Calculated properties

monoclinic hafnium(IV) oxide, interstitial gold atom | r²SCAN (remark: this charge state isn't settled) | distance from the Au atom to its nearest neighbour, O (charge -2) 2.32 Å | distance from the Au atom to its nearest neighbour, O (charge -3) 2.33 Å